First-principles data

Crystal  Space group  System  Theory  Result
HfZr2TiO8  I-42m  +3% uniaxial strain along [100], other dimensions held  r2SCAN  mean distance to the nearest neighbour 1.993 Å; shortest distance from Zr to its first shell of neighbours 2.066 Å; longest distance from Zr to its first shell of neighbours 2.083 Å
Zr2Au2In  P4/mbm  on the lattice of Zr2Ni2In  PBE  mean distance to the nearest neighbour 2.669 Å; mean distance from the Au site to its 9 nearest neighbours 2.734 Å